Formula	Space group	Functional	Magnetic moment [Bohr magnetons per atom]
NaCl-type SbSn	-	r2SCAN+rVV10	0.00
MnRhTe	F$\bar{4}$3m, no. 216	r2SCAN+rVV10	1.36
In$_7$Lu	P4/mmm, no. 123	r2SCAN	0.00
Na$_3$Se$_4$Te$_2$Y$_3$	R3m, no. 160	r2SCAN	0.00